Al4PAs3 (space group P-4m2), +3% biaxial strain in the (001) plane, other dimensions held by DFT (r2SCAN) -> calculated band gap 1.7 eV